First-principles data

Task: estimate the DFT-r2SCAN result for the germanium vacancy (V_Ge) in hexagonal GeO₂ (charge state 0) (remark: such values missed their lab check).
Answer: initial-state Ge 2p binding-energy shift from the perfect crystal (one atom 3.6 Å from the defect's centre) 0.17 eV, initial-state O 1s binding-energy shift from the perfect crystal (one atom 3.9 Å from the defect's centre) -0.10 eV, initial-state O 1s binding-energy shift from the perfect crystal (one atom 4.0 Å from the defect's centre) 0.01 eV, initial-state O 1s binding-energy shift from the perfect crystal (one atom 4.1 Å from the defect's centre) -0.01 eV and initial-state O 1s binding-energy shift from the perfect crystal (one atom 5.7 Å from the defect's centre) -0.19 eV

Task: estimate the DFT-r2SCAN result for Hf on Si's site in zinc-blende SiGe [F-43m] (an ordered alloy, charge 0) (remark: such values missed their lab check; one k-point can split like atoms by about 0.3 eV).
Answer: initial-state Ge 2p binding-energy shift from the perfect crystal (mean over 4 atoms 2.6 Å from the defect's centre) -0.63 eV

Q: What does DFT-r2SCAN give for the nitrogen-aluminum pair (N_Ge–Al_Ge) in Ge (-2 charge state, lattice parameters fixed at experimental values) (remark: such values missed their lab check; one k-point can split like atoms by about 0.3 eV)?
A: The initial-state Ge 2p binding-energy shift from the perfect crystal (mean over 2 atoms 2.5 Å from the defect's centre) is 0.00 eV, the initial-state Ge 2p binding-energy shift from the perfect crystal (one atom 2.8 Å from the defect's centre) is -0.91 eV, the initial-state Ge 2p binding-energy shift from the perfect crystal (one atom 3.1 Å from the defect's centre) is -1.07 eV, the initial-state Ge 2p binding-energy shift from the perfect crystal (mean over 2 atoms 3.2 Å from the defect's centre) is -0.70 eV, the initial-state Ge 2p binding-energy shift from the perfect crystal (mean over 2 atoms 3.8 Å from the defect's centre) is -0.47 eV and the initial-state Ge 2p binding-energy shift from the perfect crystal (mean over 2 atoms 3.9 Å from the defect's centre) is -0.46 eV.